Simulation summary

crystal	symmetry	theory	result
tetragonal TiTaRhAu	P4mm, tetragonal	r²SCAN	field gradient Vzz (Au) -23.3 ×10²¹ V/m²; field gradient's asymmetry (Au) 0.00
rhombohedral Ba6NiPd2Au	R3, rhombohedral	r²SCAN	field gradient Vzz (Au) -5.52 ×10²¹ V/m²; field gradient's asymmetry (Au) 0.00
tetragonal CaIrPtGa2	P4/nmm, tetragonal	r²SCAN	field gradient Vzz (Ir) -14.8 ×10²¹ V/m²; field gradient's asymmetry (Ir) 0.00
monoclinic Ba2AgAu	P2_1/m, monoclinic	r²SCAN	field gradient Vzz (Au) 10.3 ×10²¹ V/m²; field gradient's asymmetry (Au) 0.21; quadrupole coupling size (Au) 136 MHz; highest NQR line (Au) 68.7 MHz
KAuCl2	R-3m	r²SCAN+rVV10	field gradient Vzz (Au) -37.9 ×10²¹ V/m²; field gradient's asymmetry (Au) 0.00
Ba8RhPt2In	P2/m	r²SCAN	field gradient Vzz (Pt) -7.05 ×10²¹ V/m²; field gradient's asymmetry (Pt) 0.40
LaIrSn2	Cmcm	r²SCAN	field gradient Vzz (Ir) -2.10 ×10²¹ V/m²; field gradient's asymmetry (Ir) 0.02
Zr4AuInC2	P-6m2	r²SCAN	field gradient Vzz (Au) -30.0 ×10²¹ V/m²; field gradient's asymmetry (Au) 0.00; quadrupole coupling size (Au) 396 MHz; highest NQR line (Au) 198 MHz
monoclinic Ca4AuIn	C2/c, monoclinic	r²SCAN	field gradient Vzz (Au) 17.1 ×10²¹ V/m²; field gradient's asymmetry (Au) 0.33; quadrupole coupling size (Au) 226 MHz; highest NQR line (Au) 115 MHz
hexagonal Au2ZnGa2	P6_3/mmc, hexagonal	r²SCAN	field gradient Vzz (Au) -23.6 ×10²¹ V/m²; field gradient's asymmetry (Au) 0.00; quadrupole coupling size (Au) 313 MHz; highest NQR line (Au) 156 MHz
tetragonal NiRhPtAl	I-4m2, tetragonal	r²SCAN	field gradient Vzz (Pt) 15.4 ×10²¹ V/m²; field gradient's asymmetry (Pt) 0.00
orthorhombic ScNiRhPt	Pmmm, orthorhombic	r²SCAN	field gradient Vzz (Pt) -14.7 ×10²¹ V/m²; field gradient's asymmetry (Pt) 0.60